Computed values

Within PET-OMAD-S (machine-learned potential), Y3ScO6 (R3) (+1% biaxial strain in the (10-10) plane) is found to have a strain energy of 1.961 meV atom⁻¹ and an average in-plane stress (tensile positive) of 2.287 GPa.